According to LDA, a sheet of Bi2S3 (two layers, parallel, S over Bi) has an ionization potential of 6.3 eV. According to PBE, Ga3PAsSb [Cm] has an effective mass of electrons of 0.04 m_e. According to PET-OMat-S (machine-learned potential), Mn6AgZnCN [P4/mmm] (m/n superlattice, m = 2, n = 2) has an enthalpy of formation of -0.1 eV/atom. At the LDA level, the cesium rubidium tin chloride CsRbSnCl6 [F-43m] (m/n superlattice, m = 1, n = 1) (remark: doubtful) shows an orientationally averaged effective hole mass (harmonic average) of 1.533 m_e. According to SevenNet-0 (machine-learned potential), Al2AsP [P3m1] (3 + 3 superlattice) has a modulus of rigidity (Hill average) of 35.42 GPa, an E_Hill of 92.39 GPa, a ν_H of 0.304, an empirical Vickers hardness estimate of 5.349 GPa, a polycrystalline longitudinal elastic wave velocity v_l of 6.475 km/s and a speed of sound (shear waves, polycrystal) of 3.435 km/s. At the LDA level, SiC [P-6m2] shows an effective mass of electrons of 0.35 m_e. As measured, SiC (α, P63mc) has an electron mass of 0.6 m_e (averaged effective mass). At the r²SCAN level, B2 LiMg [Pm-3m] shows a K_0 of 27 GPa. At the LDA level, a sheet of WS2 (two layers, parallel, S over S) shows an electron affinity (EA) of 4.1 eV. At the PBEsol level, K2CdPbPSb [Pm] (1 + 1 superlattice) (remark: doubtful: it includes the strain energy of another functional's geometry) shows an enthalpy of formation of -0.2 eV/atom. At the LDA level, YTaSi2 [Pmc21] shows a near-Fermi-level density of states (DOS, window half-width ≈ 0.4 eV) of 0.344 states/eV per atom. According to PBEsol, intermetallic PdRh [R-3m] (m/n superlattice, m = 2, n = 2) has a near-Fermi-level density of states (DOS, window half-width ≈ 0.4 eV) of 1.544 states/eV per atom, a Drude ħω_p (rms average over x, y and z) of 6.835 eV, an ab-plane unscreened plasma frequency of 7.132 eV, an ω_p ∥ c of 6.200 eV, an orientation-averaged ρλ product of 4.452 10⁻¹⁶ Ω m² and a ρ_0λ within the basal plane of 4.165 10⁻¹⁶ Ω m². At the PBEsol level, a sheet of PbBr2 shows an ionization potential of 7.0 eV. According to PBEsol, a sheet of SnS2 has a calculated minimum direct band gap of 1.770 eV. At the r2SCAN+D3(BJ) level, a nanosheet of lead mercury telluride PbHgTe2 (bilayer, parallel stacking, Te over Hg) (remark: doubtful) shows an ionization potential of 5.4 eV. According to r²SCAN, ordered Hf0.5Zr1.5CN [Cmmm] (m/n superlattice, m = 1, n = 1) has a volumetric mass density of 8.430 g/cc, an average nearest-neighbor distance of 2.302 Å, a cell length a of 6.557 Å, a b-axis lattice constant of 9.250 Å, a cell parameter along the c axis of 3.275 Å and an average distance d_avg from N to the 6 nearest atoms of 2.316 Å. At the PBE level, Zn2SeTe [P3m1] shows an orientationally averaged effective hole mass (harmonic average) of 0.204 m_e.